{"formula": "Au2S", "sg": "Pn-3m", "xc": "PBEsol", "ρ_calc [g/cm3]": 9.642, "observed": "density 11 g/cm³ (cubic, 298 K)"}
{"formula": "monoclinic Y2ScInN4", "sg": "Cm", "xc": "PW91", "electron effective mass [m_e]": 0.38}